Computed values

K2NaNbO4 (100) surface (#82), 8.6 Å thick layer by HSE12s → ionization potential (IP) 5.74 eV